According to RPBE//r²SCAN+rVV10, the etch step (*O)SiF3 + HF(g) + NH3(g) → *OH + NH3(g) + SiF4(g) (HF breaking the last Si-O back bond, with NH3 as the proton's relay; once the site has reacted with 1 HF) on amorphous SiO₂ (4.1 OH/nm²) (Si site with initial d(Si–F) = 1.56, 1.57, 1.57 Å and d(Si–O) = 1.59 Å, 1.45 nm² supercell) (remark: r2SCAN+rVV10 missed its lab check on barriers; a barrierless path may exist; a higher saddle may lie on the way; one patch of a glass that a learned potential made; one site of one small amorphous model; the saddle covers only a later part of the step; the surface is metastable, as it has a lower form) has an activation energy from the adsorbed state of 0.64 eV and an ETS relative to the separated reactants of -0.41 eV.